Cu2SiO3 [Cmc2_1, No. 36], (110) face, d_slab = 4.7 Å
functional: GAM
ionization energy: 5.85 eV

KCaBrI2 [P2_1/m, No. 11], (010) face, d_slab = 6.9 Å
functional: HSE03
theoretical band gap: 4.23 eV

MgZn5Te6 [P3m1], Al substituting for Zn (site 2 of 5), 1 in 15
functional: DFT (LDA)
remark: doubtful: it includes the strain energy of another functional's geometry
substitution energy: 0.77 eV

Ba3RhC3N3 [P63/m], Al substituting for C, 1 in 12
functional: DFT (r2SCAN)
remark: doubtful
net spin moment of the cell: 1 μB

Rb3OI [P6_3/mmc, No. 194]
functional: hybrid DFT (HSE06)
theoretical smallest direct gap: 2.051 eV

Nb2RhS6 [C2/m], sheet, 2 layers
functional: HSE06+D3(BJ)
density of states within about 0.2 eV of the Fermi level: 0.160 states/eV per atom

V2Ir3Al [P4/mmm, No. 123], substitutional In impurity at the Al site, 1 out of 4
functional: DFT-PBEsol
substitution energy: 2.28 eV

ordered InP0.2As0.8 [I4/mmm, No. 139]
functional: DFT (r2SCAN)
lattice constant a: 3.985 Å
lattice constant c: 28.34 Å
density: 6.675 g/cm³
mean distance to the nearest neighbour: 2.795 Å
shortest distance between two atoms: 2.745 Å

UAuCu4 [F-43m, No. 216], substitutional Zn impurity at the Cu site, 25% Zn substitution
functional: DFT-PBEsol
remark: not the ground state
lattice constant a: 7.107 Å
mean distance from the doped site to its 6 nearest neighbours: 2.506 Å
change in volume per atom: 3.772 %

Mn12Ge2SnSi [Fm-3, No. 202]
functional: DFT-PBEsol
formation energy: -0.07 eV per atom

Hf2TaSi2 [P4/mbm, No. 127], (100) face, d_slab = 13.6 Å
functional: DFT-PBEsol
density of states within about 0.2 eV of the Fermi level: 0.701 states/eV per atom

PtNi2Al3 [Pmmm], Si substituting for Al (next to 6 Al, 6 Ni and 2 Pt), 1 in 12
functional: r2SCAN+SOC
density of states within about 0.4 eV of the Fermi level: 0.387 states/eV per atom

NaLiZnTe2 [P3m1]
functional: DFT (r2SCAN)
electron effective mass: 0.15 electron masses

V5Al4 [I4/mmm, No. 139], (110) face, d_slab = 18.4 Å
functional: DFT (r2SCAN)
work function: 4.64 eV

NbMo2 [I4/mmm, No. 139]
functional: DFT-PBEsol
volume: 16.0 Å³ per atom

CoIn2 [Fddd, No. 70]
functional: WC
density of states within about 0.4 eV of the Fermi level: 0.936 states/eV per atom

SCOC [I4/mmm, No. 139], neutral missing Cl atom, supercell size: 35 atoms
functional: DFT-PBEsol
density of states within about 0.4 eV of the Fermi level: 0.096 states/eV per atom

CaScCuS2Te [Cmcm, No. 63], neutral Cu interstitial, 36-atom supercell, referenced to the pure elements
functional: DFT (r2SCAN)
formation energy: 1.31 eV

In3Al4P6As [Cm, No. 8], neutral missing In atom (site 2 of 3), supercell size: 42 atoms
functional: DD-r2SCANH
theoretical widest gap near the Fermi level: 1.179 eV
largest spin moment on one atom: 0.341 μB

cadmium silicon diphosphide [I-42d, No. 122], substitutional Te impurity at the Si site, 1 out of 10
functional: DFT (r2SCAN)
substitution energy: 3.39 eV

Zr3Mn8Ga [P3m1], neutral Mn vacancy (next to 6 Mn), 36-atom cell, from the pure elements
functional: hybrid DFT (HSE06)
remark: doubtful: it includes the strain energy of another functional's geometry
formation energy: -7.04 eV

PdZnIn4 [P4/mmm, No. 123]
functional: DFT-PBEsol
bulk modulus: 65 GPa

InGa6P7 [P1, No. 1], substitutional Zn impurity at the Ga site (site 2 of 3), 1 out of 12
functional: SevenNet-0 (machine-learned potential)
substitution energy: 0.45 eV

Y4InSeS2 [I-4m2]
functional: r2SCAN+D3(BJ)
formation energy: -1.84 eV per atom